First-principles data

Crystal & System & Functional & Rise of the SiF (at 115.29 fs) [Å] & Rise of the SiF (at 155.79 fs) [Å] \\
\hline
Si(110) with singly terminated top-layer atoms (7.2 per nm² carrying F instead of H, any others keeping H) & recoil ejection of SiF from the surface, kick along the outward normal to the group SiF as a whole, which has 3 Si-Si bonds to the surface and whose Si lies 1.33 Å below the highest atom, 1.25 nm² cell at 0 K, one trajectory after a recoil of 8.874 eV & r2SCAN molecular dynamics & 3.51 & 4.00 \\